Computed values

Cd2Al2Te5 (space group C2); r2SCAN+rVV10; crystal density 5.16 g/cm^3; energy above the convex hull of competing phases 13 meV/atom; cohesive energy (E_coh) 3.05 eV per atom
TiSnO4 (space group I41md); r2SCAN; bulk modulus B0 219 GPa